A neutral vacancy on the B sublattice in Al2BP2As (P3m1, #156) (54-atom supercell, elemental reference states) was studied in r2SCAN+D3(BJ)-ATM, where its energy of formation equals 2.02 eV. A neutral Au vacancy (site 3 of 4) in PdAu7Ag4 (P-1) (24-atom cell, from the pure elements) was studied in WC (remark: doubtful: it includes the strain energy of another functional's geometry), where its energy of formation equals 1.29 eV. Within optB88-vdW, neutral I on the Te site in BaTeI (C2/m, #12) (30-atom supercell, elemental reference states) (remark: doubtful: it includes the strain energy of another functional's geometry) is found to have an energy of formation of -0.84 eV. Within optB88-vdW, a neutral H interstitial in Sr2CuSi (R3m) (28-atom cell, from the pure elements) (remark: doubtful: it includes the strain energy of another functional's geometry) is found to have an energy of formation of -0.74 eV. A neutral Te interstitial in GeSb2Te4 (Pbam) (28-atom cell, from the pure elements) was studied in SOGGA (remark: doubtful: it includes the strain energy of another functional's geometry), where its energy of formation equals -0.13 eV. Within DFT (PBEsol), a neutral vacancy on the Se sublattice (next to 3 Cd and 1 Mg) in Mg2Cd4S3Se3 (P3m1, #156) (48-atom supercell, elemental reference states) is found to have an energy of formation of 2.80 eV. Within DFT (PBEsol), a neutral N vacancy (site 3 of 4) in In3AlN4 (Pc) (32-atom cell, from the pure elements) is found to have an energy of formation of 2.31 eV. Within HSE06+D3(BJ), neutral interstitial H in RbVOBr4 (C2, #5) (28-atom supercell, elemental reference states) (remark: doubtful: it includes the strain energy of another functional's geometry) is found to have an energy of formation of -0.80 eV. Neutral Pb on the Cd site (next to 2 Se and 2 Te) in PbCd3Se3Te (Pmm2, #25) (32-atom supercell, elemental reference states) was studied in PET-OMat-S (machine-learned potential), where its energy of formation equals 0.71 eV. A neutral vacancy on the Te sublattice (7-fold site) in SrTe2 (Pnma, #62) (Sr-rich case, periodic cell with 24 atoms) was studied in hybrid DFT (HSE06) (remark: doubtful: it includes the strain energy of another functional's geometry), where its energy of formation equals -0.69 eV. Within hybrid DFT (HSE06), a neutral vacancy on the Ni sublattice in RuNi2Al3 (P-3m1, #164) (36-atom supercell, elemental reference states) (remark: doubtful: it includes the strain energy of another functional's geometry) is found to have an energy of formation of 1.06 eV. A neutral vacancy on the La sublattice in LaPt2Zn2 (P4/mmm, #123) (30-atom supercell, elemental reference states) was studied in MACE-MPA-0 (machine-learned potential), where its energy of formation equals 3.95 eV.